Simulation summary

crystal & space group & system & theory & remark & result \\
\hline
bixbyite indium oxide & Ia-3, no. 206 & Mo–F complex (Mo$_{In}$–F$_{i}$), lowest-energy configuration for each charge state & HSE06 & the supercell may bias an open shell's anisotropy; not checked against measurements & defect level E(+1/0) − E$_{v}$, hydrostatic strain with ΔV/V₀ = -1.5% 2.558 eV; thermodynamic transition level +1/0 above the valence band edge for -2% biaxial strain on (001), in the most stable defect orientation 2.548 eV; thermodynamic transition level (+1/0) relative to the valence band maximum, uniaxial stress along [110] giving -1% strain, energetically preferred orientation 2.555 eV; thermodynamic transition level (+1/0) relative to the valence band maximum, uniaxial stress along [110] giving +1% strain, energetically preferred orientation 2.573 eV \\
m-hafnium oxide & - & In–Cu complex (In$_{Hf}$–Cu$_{i}$), lowest-energy configuration for each charge state & HSE06 & the supercell may bias an open shell's anisotropy; not checked against measurements & defect level E(+1/0) − E$_{v}$, hydrostatic strain with ΔV/V₀ = -1.5% 2.821 eV; defect level E(+1/0) − E$_{v}$, hydrostatic strain with ΔV/V₀ = +1.5% 2.834 eV; (+1/0) charge transition level above the VBM at -2% biaxial strain in the (001) plane 2.796 eV; (+1/0) charge transition level above the VBM at +2% biaxial strain in the (001) plane 2.850 eV; (+1/0) charge transition level above the VBM at -1% strain under uniaxial stress along [100] 2.818 eV; (+1/0) charge transition level above the VBM at +1% strain under uniaxial stress along [100] 2.838 eV \\